{"formula": "copper", "sg": "Fm3̄m", "case": "ordered alloy with Cd substituting for 1 of 16 Cu atoms, neutral Cu₁₅Cd cell, space group Im-3m", "xc": "RPBE", "average cell edge a reduced to the host unit cell [Å]": 3.729}